CoWO3(SeO4) [No. 4] was studied in r2SCAN+U+rVV10, where its volume per atom equals 14 Å3/atom.
Within PBEsol, Ti$_{15}$Mo$_{6}$Al$_{7}$ [R$\bar{3}$, no. 148] is found to have a volume per atom of 16 Å3/atom.
Co$_{2}$PdBi [P3, no. 143] was studied in r2SCAN+rVV10, where its volume per atom equals 17 Å3/atom.
Within r2SCAN+rVV10, AgCu$_{2}$AsS$_{4}$ [I$\bar{4}$, no. 82] is found to have a volume per atom of 19 Å3/atom.
Within r2SCAN+rVV10, NaOH·H$_{2}$O [C2/m, no. 12] is found to have a volume per atom of 9 Å3/atom.
Within r²SCAN, Gd3O4 [C2/m] is found to have a volume per atom of 16 Å3/atom.
ZnGeSiO$_{5}$ [P$\bar{1}$, no. 2] was studied in r²SCAN, where its volume per atom equals 10 Å3/atom.
ZnScO$_{2}$ [R3m, no. 160] was studied in r²SCAN, where its volume per atom equals 12 Å3/atom.
Hf$_{2}$NbO$_{6}$ [P2$_{1}$/c, no. 14] (spin-restricted) was studied in r²SCAN, where its volume per atom equals 11 Å3/atom.
Si2As2O7 [P-3] was studied in r2SCAN+rVV10, where its volume per atom equals 16 Å3/atom.
Within r²SCAN, Cr2Ga3Si [Aem2] is found to have a volume per atom of 15 Å3/atom.
In2RuO6 [P212121] was studied in HSE06, where its volume per atom equals 12 Å3/atom.
ZrSi$_{3}$ [I4/mmm, no. 139] was studied in r²SCAN, where its volume per atom equals 16 Å3/atom.
Within r2SCAN+rVV10, AlTaWO$_{7}$ [P2$_{1}$/c, no. 14] is found to have a volume per atom of 11 Å3/atom.
BeGe$_{2}$P$_{2}$ [F222, no. 22] was studied in r2SCAN+rVV10, where its volume per atom equals 18 Å3/atom.
Within r2SCAN+rVV10, Ni$_{2}$SiTe$_{4}$ [P2$_{1}$/m, no. 11] is found to have a volume per atom of 24 Å3/atom.
Within r2SCAN+U, CsCuF4 [I4/mcm] is found to have a volume per atom of 20 Å3/atom.
Within r²SCAN, Sr$_{2}$NiGa$_{5}$Si [Pmmn, no. 59] is found to have a volume per atom of 20 Å3/atom.
SrNiC [C2/m, no. 12] was studied in r²SCAN, where its volume per atom equals 18 Å3/atom.
Within r²SCAN, Cd4ZnS5 [R3m] is found to have a volume per atom of 24 Å3/atom.
Within r²SCAN, ReRu [P$\bar{6}$m2, no. 187] is found to have a volume per atom of 14 Å3/atom.
Within r²SCAN, HfAlC [P3, no. 143] is found to have a volume per atom of 14 Å3/atom.
Ga$_{2}$O(CN$_{2}$)$_{2}$ [P4$_{2}$/mnm, no. 136] was studied in r2SCAN+rVV10, where its volume per atom equals 14 Å3/atom.
CdInSbTe [R3m, no. 160] was studied in r2SCAN+rVV10, where its volume per atom equals 35 Å3/atom.